{"compound": "tetragonal (P42/nmc) Hf0.5Zr0.5O2 with Ti on 6.25% of the cation sites", "system": "clamped to the polar phase's (001) plane at -2% biaxial strain, in its own lowest orientation, one quasi-random Hf15Zr15Ti2O64 cell", "method": "r2SCAN", "remark": "not checked against measurements; the tetragonal cell is distorted, and is tetragonal only on average", "mean optical permittivity": 4.97}
{"compound": "polar orthorhombic (Pca21) ZrO2 with Mg on 3.12% of the cation sites and compensating vacancies on 1.56% of the O sites", "system": "stress-free, one quasi-random Zr31MgO63 cell", "method": "LDA", "remark": "not checked against measurements", "mean optical permittivity": 5.41}
{"compound": "monoclinic (P21/c) ZrO2 with Ga on 12.5% of the cation sites and Nb on 12.5% of the cation sites", "system": "stress-free, one quasi-random Zr24Ga4Nb4O64 cell", "method": "PBEsol", "remark": "not checked against measurements", "mean optical permittivity": 5.46}
{"compound": "Ga,F-codoped monoclinic ZrO₂ (P21/c) with Ga on 6.25% of cation sites and F on 3.12% of anion sites", "system": "stress-free, one quasi-random Zr30Ga2O62F2 cell", "method": "HSE06", "remark": "not checked against measurements", "mean optical permittivity": 4.42}
{"compound": "monoclinic HfO₂ of space group P21/c doped with Al (6.25% of cation sites) and Si (3.12% of cation sites), compensated by vacancies on 1.56% of O sites", "system": "stress-free, one quasi-random Hf29Al2SiO63 cell", "method": "PBEsol", "remark": "not checked against measurements", "mean optical permittivity": 4.78}
{"compound": "HfO₂:Zr (25 cat%) in the monoclinic P21/c phase", "system": "stress-free, one quasi-random Hf24Zr8O64 cell", "method": "r²SCAN+rVV10", "remark": "not checked against measurements", "mean optical permittivity": 4.66}
{"compound": "12.5% Si-substituted polar orthorhombic HfO₂ (Pca21) with layer-by-layer dopant filling of adjacent cation planes normal to a", "system": "stress-free, Hf28Si4O64 cell", "method": "PBEsol", "remark": "not checked against measurements", "mean optical permittivity": 5.00}
{"compound": "polar orthorhombic (Pca21) ZrO₂ with B on 6.25% of the cation sites and compensating vacancies on 1.56% of the O sites", "system": "stress-free, one quasi-random Zr30B2O63 cell", "method": "r2SCAN", "remark": "not checked against measurements", "mean optical permittivity": 4.87}
{"compound": "tetragonal P42/nmc ZrO₂ with Ce substituting 12.5% of the cations", "system": "clamped to the polar phase's (001) plane at -2% biaxial strain, in its own lowest orientation, one quasi-random Zr28Ce4O64 cell", "method": "r2SCAN", "remark": "not checked against measurements", "mean optical permittivity": 5.33}
{"compound": "Co-doped tetragonal (P42/nmc) HfO₂ with Co on 3.12% of cation sites and compensating vacancies on 1.56% of O sites", "system": "stress-free, one quasi-random Hf31CoO63 cell", "method": "PBEsol", "remark": "not checked against measurements; the tetragonal cell is distorted, and is tetragonal only on average; the cell is held, and may deform if free", "mean optical permittivity": 5.17}
{"compound": "monoclinic (P21/c) Hf0.5Zr0.5O2 with La on 6.25% of the cation sites, Ga on 6.25% of the cation sites and compensating vacancies on 3.12% of the O sites", "system": "stress-free, one quasi-random Hf14Zr14La2Ga2O62 cell", "method": "HSE06", "remark": "not checked against measurements", "mean optical permittivity": 4.30}
{"compound": "monoclinic ZrO₂ of space group P21/c doped with Al (6.25% of cation sites) and Sc (6.25% of cation sites), compensated by vacancies on 3.12% of O sites", "system": "stress-free, one quasi-random Zr28Al2Sc2O62 cell", "method": "r2SCAN", "remark": "not checked against measurements", "mean optical permittivity": 4.69}
{"compound": "polar orthorhombic (Pca21) Hf₀.₅Zr₀.₅O₂ with Fe on 12.5% of the cation sites and compensating vacancies on 3.12% of the O sites", "system": "stress-free, one quasi-random Hf14Zr14Fe4O62 cell", "method": "r2SCAN", "remark": "not checked against measurements", "mean optical permittivity": 5.00}
{"compound": "tetragonal (P42/nmc) ZrO₂ co-doped with 6.25 at.% Sc and 6.25 at.% Nb (cation basis)", "system": "stress-free, one quasi-random Zr28Sc2Nb2O64 cell", "method": "LDA", "remark": "not checked against measurements", "mean optical permittivity": 5.65}
{"compound": "monoclinic (P21/c) HfO2 with Ce on 12.5% of the cation sites, with the dopants filling adjacent cation planes in turn, normal to the polar phase's a axis", "system": "stress-free, Hf28Ce4O64 cell", "method": "PBEsol", "remark": "not checked against measurements", "mean optical permittivity": 5.28}
{"compound": "tetragonal P42/nmc HfO₂ with Ce substituting 18.8% of the cations", "system": "stress-free, one quasi-random Hf26Ce6O64 cell", "method": "LDA", "remark": "not checked against measurements; the tetragonal cell is distorted, and is tetragonal only on average", "mean optical permittivity": 5.74}
{"compound": "Sr-doped tetragonal (P42/nmc) HfO₂ with Sr on 3.12% of cation sites and compensating vacancies on 1.56% of O sites", "system": "clamped to the polar phase's (111) plane at +1% biaxial strain, in its own lowest orientation, one quasi-random Hf31SrO63 cell", "method": "PBEsol", "remark": "not checked against measurements; the tetragonal cell is distorted, and is tetragonal only on average", "mean optical permittivity": 5.07}
{"compound": "tetragonal (P42/nmc) Hf₀.₅Zr₀.₅O₂ co-doped with Gd on 6.25% and Sc on 6.25% of the cation sites, with compensating vacancies on 3.12% of the O sites", "system": "stress-free, one quasi-random Hf14Zr14Gd2Sc2O62 cell", "method": "r2SCAN", "remark": "not checked against measurements; the tetragonal cell is distorted, and is tetragonal only on average", "mean optical permittivity": 4.81}
{"compound": "tetragonal (P42/nmc) HfO₂ co-doped with La on 6.25% and Y on 6.25% of the cation sites, with compensating vacancies on 3.12% of the O sites", "system": "stress-free, one quasi-random Hf28La2Y2O62 cell", "method": "r2SCAN", "remark": "not checked against measurements; the tetragonal cell is distorted, and is tetragonal only on average", "mean optical permittivity": 4.64}
{"compound": "tetragonal P42/nmc HfO₂ with Ti substituting 12.5% of the cations", "system": "clamped to the polar phase's (111) plane at -2% biaxial strain, in its own lowest orientation, one quasi-random Hf28Ti4O64 cell", "method": "r²SCAN+rVV10", "remark": "not checked against measurements; the tetragonal cell is distorted, and is tetragonal only on average; the atoms moved further after the cell was relaxed, which leaves some stress", "mean optical permittivity": 4.90}
{"compound": "tetragonal (P42/nmc) ZrO2 with Ge on 6.25% of the cation sites", "system": "clamped to the polar phase's (001) plane at -2% biaxial strain, in its own lowest orientation, one quasi-random Zr30Ge2O64 cell", "method": "r²SCAN+rVV10", "remark": "not checked against measurements", "mean optical permittivity": 5.05}
{"compound": "monoclinic (P21/c) HfO2 with Zn on 9.38% of the cation sites and compensating vacancies on 4.69% of the O sites", "system": "stress-free, one quasi-random Hf29Zn3O61 cell", "method": "PBEsol", "remark": "not checked against measurements", "mean optical permittivity": 4.83}
{"compound": "tetragonal (P42/nmc) HfO2 with Ti on 18.8% of the cation sites", "system": "stress-free, one quasi-random Hf26Ti6O64 cell", "method": "PBEsol", "remark": "not checked against measurements; the tetragonal cell is distorted, and is tetragonal only on average; the cell is held, and may deform if free", "mean optical permittivity": 5.44}
{"compound": "tetragonal (P42/nmc) ZrO₂ co-doped with 3.12 at.% Sr and 3.12 at.% Mo (cation basis)", "system": "stress-free, one quasi-random Zr30SrMoO64 cell", "method": "PBEsol", "remark": "not checked against measurements", "mean optical permittivity": 5.59}
{"compound": "tetragonal P42/nmc Hf₀.₅Zr₀.₅O₂", "system": "clamped to the polar phase's (001) plane at +1% biaxial strain, in its own lowest orientation, one quasi-random Hf16Zr16O64 cell", "method": "LDA", "remark": "not checked against measurements", "mean optical permittivity": 5.35}
{"compound": "tetragonal (P42/nmc) Hf0.5Zr0.5O2 with Ge on 3.12% of the cation sites", "system": "stress-free, one quasi-random Zr16Hf15GeO64 cell", "method": "r2SCAN", "remark": "not checked against measurements", "mean optical permittivity": 4.89}
{"compound": "tetragonal (P42/nmc) ZrO₂ co-doped with 12.5 at.% In and 12.5 at.% Nb (cation basis)", "system": "stress-free, one quasi-random Zr24In4Nb4O64 cell", "method": "HSE06", "remark": "not checked against measurements; the tetragonal cell is distorted, and is tetragonal only on average", "mean optical permittivity": 4.71}
{"compound": "La,F-codoped monoclinic HfO₂ (P21/c) with La on 6.25% of cation sites and F on 3.12% of anion sites", "system": "stress-free, one quasi-random Hf30La2O62F2 cell", "method": "r²SCAN+rVV10", "remark": "not checked against measurements", "mean optical permittivity": 4.50}
{"compound": "tetragonal (P42/nmc) HfO2 with Al on 12.5% of the cation sites and compensating vacancies on 3.12% of the O sites", "system": "clamped to the polar phase's (111) plane at 0% biaxial strain, in its own lowest orientation, one quasi-random Hf28Al4O62 cell", "method": "r2SCAN", "remark": "not checked against measurements; the tetragonal cell is distorted, and is tetragonal only on average", "mean optical permittivity": 4.44}
{"compound": "Hf₀.₅Zr₀.₅O₂:Ti (3.12 cat%) in the monoclinic P21/c phase", "system": "stress-free, one quasi-random Zr16Hf15TiO64 cell", "method": "LDA", "remark": "not checked against measurements", "mean optical permittivity": 5.22}
{"compound": "tetragonal (P42/nmc) Hf₀.₅Zr₀.₅O₂ co-doped with Gd on 6.25% and Ce on 3.12% of the cation sites, with compensating vacancies on 1.56% of the O sites", "system": "stress-free, one quasi-random Zr15Hf14Gd2CeO63 cell", "method": "LDA", "remark": "not checked against measurements", "mean optical permittivity": 5.43}
{"compound": "tetragonal (P42/nmc) Hf₀.₅Zr₀.₅O₂ co-doped with 6.25 at.% Y and 6.25 at.% Ta (cation basis)", "system": "clamped to the polar phase's (001) plane at 0% biaxial strain, in its own lowest orientation, one quasi-random Hf14Zr14Y2Ta2O64 cell", "method": "r²SCAN+rVV10", "remark": "not checked against measurements", "mean optical permittivity": 4.89}